Calculated properties

1. amorphous In-Zn oxide (In:Zn = 1:3), Zn atom (neighbours O at 1.94, 1.96 and 2.10 Å; H at 1.57 Å; nearest metal Zn at 2.82 Å; 1.57 Å from the defect) at an O vacancy with one H 4.1 Å away (charge -1; as H on metal; the missing O was bonded to 1 In and 3 Zn; the metals nearest to the vacant site are In at 1.4 Å, Zn at 1.8 Å, Zn at 2.1 Å, Zn at 2.7 Å and Zn at 3.3 Å): LAK on r2SCAN geometries (remark: such values missed their lab check; a learned potential made the glass; it may ionize in a larger cell; metals trap two of the electrons, and in HSE06 such forms are almost never as stable as charge +1; the sign means little, as η is near 1) quadrupole coupling C_Q of ⁶⁷Zn 26.6 MHz, field-gradient asymmetry η 1
2. indium zinc oxide (amorphous, 1 In per 5 Zn), Zn atom (bonded to 4 O at 1.91 to 2.10 Å), sample 6, generated by quenching, no defect introduced: r2SCAN with semicore states (remark: such values missed their lab check; a learned potential made the glass) quadrupole coupling C_Q of ⁶⁷Zn 24.2 MHz
3. a-In–Ga–Zn–O with cation ratio In:Ga:Zn = 2:1:3, Zn atom (bonded to 4 O at 1.88 to 2.14 Å), sample 3, generated by quenching, no defect introduced: r2SCAN with semicore states (remark: such values missed their lab check; a learned potential made the glass) quadrupole coupling C_Q of ⁶⁷Zn -29.6 MHz
4. gallium zinc oxide (amorphous, 1 Ga per 5 Zn), Zn atom (bonded to 3 O; to 4 O without the defect; 2.43 Å from the defect) at an O vacancy holding two H (charge +2; as one H on metal and a hydroxyl; the missing O was bonded to 4 Zn; nearest metals Zn at 1.9 Å, Zn at 2.0 Å, Zn at 2.4 Å, Zn at 2.7 Å and Zn at 3.5 Å): r2SCAN (remark: such values missed their lab check; a learned potential made the glass) quadrupole coupling C_Q of ⁶⁷Zn 45.6 MHz, field-gradient asymmetry η 0.61
5. gallium zinc oxide (amorphous, 2 Ga per 1 Zn), Zn atom (bonded to 3 O; 3.04 Å from the defect) at interstitial H (charge +1; as a hydroxyl; nearest metals Ga at 2.3 Å, Ga at 2.4 Å, Ga at 2.6 Å, Zn at 2.6 Å and Zn at 3.0 Å): LAK on r2SCAN geometries (remark: such values missed their lab check; a learned potential made the glass) quadrupole coupling C_Q of ⁶⁷Zn 48.9 MHz
6. gallium zinc oxide (amorphous, 1 Ga per 2 Zn), Zn atom (bonded to 4 O; 2.89 Å from the defect) at an O vacancy with one H 3.8 Å away (charge -1; as H on metal; the missing O was bonded to 2 Ga and 1 Zn; the metals nearest to the vacant site are Zn at 1.7 Å, Ga at 1.8 Å, Zn at 2.1 Å, Zn at 2.4 Å and Zn at 2.8 Å): HSE06 on r2SCAN geometries (remark: such values missed their lab check; a learned potential made the glass; metals trap two of the electrons, and in HSE06 such forms are almost never as stable as charge +1) quadrupole coupling C_Q of ⁶⁷Zn 25.1 MHz